Ga$_2$AlBAs$_4$ (space group Pm, monoclinic) by PBEsol+D3(BJ) -> hole eff. mass (directional harmonic avg.) 0.160 m_0, formation energy referenced to the Pmn21 phases of GaAlAs$_2$ and GaBAs$_2$ 44.18 meV/atom
NiAl$_4$ (space group R-3m, rhombohedral) by DFT-PBE -> DOS within ~0.4 eV of E$_F$ 0.399 states/eV per atom